Mn5FeSn2 [Amm2], -2.4% biaxial strain in the (010) plane by PET-OMat-S (machine-learned potential) → V/N 13.5 Å3/atom
ordered PbS0.75Se0.25 [Cmmm], -3% biaxial strain in the (001) plane by PET-OMat-S (machine-learned potential) → V/N 26.8 Å3/atom
In8Se5S3 [Pm] by PET-OMat-S+D3(BJ) (machine-learned potential) → V/N 28.3 Å3/atom
W6Mo [Fmmm] by DFT (PBEsol) → V/N 15.7 Å3/atom
Ni3Cu3Sn2 [R3m] by DFT (PBE) → V/N 13.8 Å3/atom
VHf2NbO8 [Cmm2] by PET-OMat-S (machine-learned potential) → V/N 12.2 Å3/atom
BaPdCdGa2 [P4/nmm] by DFT (PBEsol) → V/N 22.4 Å3/atom
MoCrO6 [Amm2], -0.75% biaxial strain in the (001) plane by DFT (PBEsol) → V/N 13.6 Å3/atom